With diffusion Monte Carlo on cohesion (with LDA's fixed nodes), we obtain for Sr5Si2N6 (C2/c, #15) a diffusion Monte Carlo cohesive energy of 4.78 eV/atom.
With HSE06 hybrid DFT, we obtain for RaBrCl (Pnma, #62) a computed band gap of 5.70 eV.
With r2SCAN meta-GGA, we obtain for calcium magnesium oxide (Pmmn, #59) a density of 3.46 g/cm3, a formation energy with respect to competing phases of 95 meV per atom and a cohesive energy of 5.37 eV/atom.
Calculations on the (001) facet of Mg-Co-Ga compound MgCoGa (P4_122, #91) with r2SCAN meta-GGA yield an E_surf of 1.35 J/m².
Calculations on AgCu2PS4 (Pmn21) with r2SCAN meta-GGA yield a net magnetization of 0.00 μB per atom.
With r2SCAN meta-GGA, we obtain for Ac3CoO6 (Cmc21) a cell volume per atom of 17.4 Å3/atom.
Calculations on the (010) facet of ZnAlON (Pca2_1, #29) with r2SCAN meta-GGA yield an ionization potential (IP) of 5.77 eV.
With the RPA on a reaction (on r²SCAN's orbitals, with some energies from r²SCAN), we obtain for ordered Ta0.5Nb0.5Tc (Fm-3m, #225) (remark: from its rivals) a RPA energy release (−ΔE) for the N2 uptake reaction of 3.23 eV per molecule.